compound & case & theory & remark & result \\
\hline
S at the Σ11(332)[1-10] STGB in bcc Mo & interstitial, 4.3 solute atoms/nm² & PBEsol + Landauer transport & the same calculation in r2SCAN missed its lab check on pure metals' clean boundaries; may not be converged & segregation-induced change in GB specific resistance -0.033 fΩ m²; ASR (area-specific resistance) 0.852 fΩ m²; average probability of electron reflection 51.5 %; ballistic Landauer conductance per unit area 0.6043 ×10¹⁵ S/m² \\
gaseous TaO(OMe)3⁺ & doublet, cation of: trimethoxooxotantalum & ωB97X-D3(BJ) & - & Ta partial atomic charge (Hirshfeld) 1.05 e; Hirshfeld partial charge on the terminal oxygen bound to the central tantalum -0.14 e; q_min (Hirshfeld, one OMe ligand) 0.03 e; highest charge on one methoxido ligand from Hirshfeld population analysis 0.05 e; Hirshfeld spin density on Ta 0.02; Hirshfeld spin on the terminal O bound directly to the central Ta 0.90 \\
gaseous NbOCl3 & 10 Pa in 100 Pa of N2 & unimolecular rate theory on r2SCAN-D4//PBE0-D3(BJ) & the same calculation in ωB97M-V missed its lab check on main-group rates & log k upper limit (base 10, k in s⁻¹) for total one-step unimolecular decomposition at 100 °C -45.4; log k upper limit (base 10, k in s⁻¹) for total one-step unimolecular decomposition at 200 °C -32.4; log k upper limit (base 10, k in s⁻¹) for total one-step unimolecular decomposition at 300 °C -24.1; log k upper limit (base 10, k in s⁻¹) for total one-step unimolecular decomposition at 400 °C -18.4 \\
bare W(110) & reaction [C2H3O2]* + WCl5 → Cl* + [C2H3O2]WCl4* at a full inhibitor layer of acetic acid (bound by AcOH → C2H3O2* + ½ H2; 7.4 per nm²), 1.48 nm² cell, gas at 10 Pa & transition-state theory on r2SCAN+rVV10 & not checked against measurements; from a constrained structure, not a true saddle; with estimated vibrations & log10 of the reaction probability per surface collision at 400 °C -25.8 \\
gaseous CH2CN & name: cyanomethyl radical & binary-encounter-Bethe (BEB) theory on Hartree-Fock orbitals with an ωB97M-V threshold & - & peak value of the total electron ionisation cross-section Q_ion 5.40 Å² \\
dissociation step *CCHCC → *CHC + *C2 on the (0001) facet of Co & - & harmonic transition-state theory on r2SCAN+rVV10//rev-vdW-DF2 & the same calculation in rev-vdW-DF2 missed its lab check on barriers; its magnetic state may differ from rev-vdW-DF2's & log10 of the forward rate constant in s⁻¹ at 200 °C 1.2; log10 of the forward rate constant in s⁻¹ at 300 °C 3.4; log10 of the forward rate constant in s⁻¹ at 400 °C 4.9; common logarithm of the rate constant of the back reaction in s⁻¹ per site, at 300 °C and unit coverages 3.3 \\
gaseous CrCl3 & name: chromium trichloride & ωB97X-D3(BJ) & - & Cr partial atomic charge (Hirshfeld) 0.56 e; charge on each chlorine atom by Hirshfeld partitioning -0.19 e; Hirshfeld spin density on Cr 2.94; Hirshfeld spin population per Cl atom 0.02 \\
InGaZnO4 in the amorphous phase & In atom (bonded to 6 O; 3.20 Å from the defect) at interstitial H (charge -1; as H on metal; nearest metals Ga at 1.6 Å, Zn at 2.9 Å, Ga at 3.2 Å, In at 3.2 Å and Ga at 3.3 Å) & HSE06 on r2SCAN geometries & such values missed their lab check, which had only other elements; a learned potential made the glass; usually not the lowest form at this charge & quadrupole coupling constant C_Q of ¹¹⁵In 427 MHz \\
3-atom Rh nanocluster on ML h-BN & unreacted on the surface & rev-vdW-DF2 & the same calculation in r2SCAN+rVV10 missed its lab check & energy of the heaped or upright form less the flat-lying form -0.33 eV \\
CH3O/CoAl(110), Al/Co-terminated surface & surface cell area 0.91 nm² & RPBE//rev-vdW-DF2 & not checked against measurements & mean formation energy per adsorbate at 1.1 per nm², referenced to CH4(g), H2O(g) and H2(g) 0.90 eV; mean formation energy per adsorbate at 2.2 per nm², referenced to CH4(g), H2O(g) and H2(g) 0.87 eV; mean formation energy per adsorbate at 4.4 per nm², referenced to CH4(g), H2O(g) and H2(g) 0.91 eV; mean formation energy per adsorbate at 6.6 per nm², referenced to CH4(g), H2O(g) and H2(g) 1.04 eV; mean formation energy per adsorbate at 7.7 per nm², referenced to CH4(g), H2O(g) and H2(g) 1.13 eV; mean formation energy per adsorbate at 8.8 per nm², referenced to CH4(g), H2O(g) and H2(g) 1.23 eV \\
amorphous SiO2 with 4.1 OH per nm² & N atom (in C6H16NSi; bonded to 2 C and Si; accepting an H bond from O) of reacted SiH3(NiPr2) (split into C6H16NSi (on O) and H (on Si)), coverage 0.69 per nm² & PBEsol ΔSCF on r2SCAN+rVV10 geometries & not checked against measurements; one small patch, and a learned potential made the glass; the surface is metastable, as it has a lower form; other products may be lower & N 1s BE shift from the gas-phase SiH3(NiPr2) value for N with bonds to 2 C and Si 0.63 eV \\
fcc Cu(111) / one sheet of 2H-TaS2 / fcc Cu(111) junction & listed from the bottom up, matched at 12:7:12 surface cells, strained by up to 0.4%, each crystal's close-packed rows turned from the last one's by 11° then 11°, the two leads aligned, taking the sheet's zigzag rows & r2SCAN+rVV10 & an idealized interface & Q_Bader/A of the lower Cu 2.3 e/nm²; net Bader charge per area of the 2H-TaS2 -4.6 e/nm²; net Bader charge per unit area of the upper Cu 2.3 e/nm² \\